Calculated properties

Cu (Fm3̄m), solute Ga on the (100) surface, Ga incorporated in the step-edge row by replacing one Cu, Ga–Ga spacing 7.6 Å along the step, steps running along [011] between 11.4 Å terraces on non-reconstructed vicinal (9 1̄ 1)
functional: DFT (PBEsol)
remark: converged only to about 0.04 eV
work function change relative to the clean surface: 0.02 eV